Simulation summary

Formula; Space group; Functional; Result; lab value
AgGaGeS4; No. 82; PET-OMAD-S (machine-learned potential); "shear modulus (Hill average) 20.16 GPa; Young's modulus (Hill average) 51.61 GPa; elastic constant C11 55.58 GPa; elastic constant C12 22.30 GPa; elastic constant C13 35.11 GPa; elastic constant C33 61.06 GPa"; -
Sr4Zn3HgAs4; P1; SOGGA11; volume 27.8 Å³/atom; -
HgSn3Te3Se; Amm2; HSE06; volume 31.6 Å³/atom; -
zincblende CuO; -; PBEsol; "density 5.984 g/cm³; mean distance to the nearest neighbour 1.928 Å; lattice constant a 4.453 Å; mean distance from the Cu site to its 4 nearest neighbours 1.928 Å"; CuO (C2/c): density = 6.515 g/cm³ (single crystal, X-ray density, X-ray diffraction)